[PBEsol] manganese gallium nitride (Mn3GaN) (Pm-3m, No. 221): net magnetization = 0.59 μB per atom
[LDA] KCrF3 (Pm-3m), at 4 GPa: net magnetization = 0.80 μB per atom
[AM05] CuAu-I-type MnPd (remark: not the ground state): net magnetization = 2.20 μB per atom
[PBEsol] yttrium cobalt oxide (Y2CoO4) (I4/mmm, No. 139), under an applied pressure of 4 GPa: net magnetization = 0.25 μB per atom
[PBE+U] sodium vanadium fluoride (Na4VF7) (P1, No. 1): net magnetization = 0.17 μB per atom
[r2SCAN] calcium lutetium nickel oxide (Ca3LuNiO6) (R-3c, No. 167): net magnetization = 0.09 μB per atom
[PBEsol] iron bismuth iodide (FeBiI) (Pmn2_1, No. 31), -2.25% strain along [001], no Poisson relaxation: net magnetization = 0.52 μB per atom
[r2SCAN] chromium aluminum nitride (CrAl2N3) (Pmmn, No. 59), at the lattice parameters of TiAl2N3: net magnetization = 0.50 μB per atom